DFT results

| compound | symmetry | case | method | remark | result |
|---|---|---|---|---|---|
| orthorhombic titanium monosilicide | No. 62 | Sn diffusion via vacancies, on the Si site, paired with a V_Si, axes b < c < a | RPBE on r2SCAN geometries | not checked against measurements; activation energies built on it missed their lab check | migration barrier (along [100]) 3.34 eV; upper bound on the migration barrier (in all three dimensions) 3.56 eV; top of the highest hop in which the guest moves (above the lowest guest-vacancy pair) 2.66 eV |
| amorphous indium-gallium oxide (1:5 In:Ga) | - | O atom (bonded to 1 In and 2 Ga; 2.94 Å from the defect) at an O vacancy (charge +2; the missing O was bonded to 3 Ga; nearest metals Ga at 1.4 Å, Ga at 2.2 Å, Ga at 2.4 Å, Ga at 3.4 Å and Ga at 3.5 Å) | r2SCAN meta-GGA | such values missed their lab check; a learned potential made the glass; the structure isn't a minimum in HSE06; includes a lasting rearrangement of the glass | quadrupole coupling C_Q of ¹⁷O 4.54 MHz; field-gradient asymmetry η 0.18 |
| RuO4 adsorbed on bare Ti(0001) | - | coverage 0.84 per nm², reacted: split into RuO (on Ti) and 3 × O (on Ti), 3 Ru-O bonds opened | rev-vdW-DF2 | the same calculation in r2SCAN+rVV10 missed its lab check; the program warned about an electronic state; other products may be lower | reactive adsorption energy from the gas (negative if exothermic) -19.04 eV |
| germanium | - | N(Ge)-Ga(Ge) pair, at the measured lattice, charge 0, C3v symmetry, local vibrational mode: the 2nd highest of 2 | HSE06 hybrid DFT | - | harmonic wavenumber (64-site cell, one k-point) 412 cm-1 |
| bare Ru(0001) | - | ordered monolayer of the amine C10H6F17N (R-NH2 → RNH2*, R = 1H,1H,2H,2H-perfluorodecyl), 2.27 molecules per nm², 1 per cell | BEEF-vdW on rev-vdW-DF2 geometries | not checked against measurements | reaction energy per molecule (from the uncoated surface and the gas, negative if favourable) -1.64 eV; work function of the uncoated surface 5.23 eV |
| H-saturated Si(100)-2×1 (two H per dimer, one on each Si) | - | band of the antisymmetric deformation of CH3 bonded to C (2 modes per cell) at the reacting site after the step Si-H* + Hf(NEtMe)4 → Si-NEtMe* + HfH(NEtMe)3, slab model with a cell area of 1.2 nm² | r2SCAN+rVV10 | not checked against measurements; the product may have lower forms | infrared intensity (per cell, field normal to the surface) 4.8 km/mol |
| niobium (110) surface, bare before adsorption, with 19.6 × 10¹⁴ S atoms/cm² adsorbed | - | removal of one surface atom as NbS(g), in-plane supercell area: 0.92 nm2 | rev-vdW-DF2//r2SCAN+rVV10 | not checked against measurements; a rebuilt layer, which a real surface needn't reach; an upper bound | removal energy (at the easiest site found, with any ligands taken from the surface) 4.42 eV |
| a vacancy of O at the 180° domain wall on (010) in polar orthorhombic (Pca21) HfO2 | - | with the tetragonal pattern kept and the polar layers in register, at -1% biaxial strain across the polar axis, charge 0, defect at (0.25, 0.75, 0.25) of the non-polar parent's cell, 3-fold O site, one defect per 53 Å² of wall, wall moving with oxygen staying in its cation tetrahedron | r2SCAN+rVV10 | not checked against measurements | barrier for the wall to step through the defect (easier direction) 0.088 eV; barrier for the wall to step through the defect (harder direction) 0.088 eV; highest overall climb for the wall to pass the defect (easier direction) 0.283 eV; highest overall climb for the wall to pass the defect (harder direction) 0.283 eV; barrier for the same area of wall without the defect 0.213 eV |